Computed values

Q: What does DFT-r2SCAN give for O at the Σ3 (111)[1-10] symmetric tilt grain boundary (coherent twin) in fcc Al (interstitial, 7.24 solute atoms per nm²) (remark: the solute's site lies off the boundary plane)?
A: The minimum O–Al separation is 1.88 Å and the change in grain boundary normal expansion with respect to the clean boundary is 0.40 Å.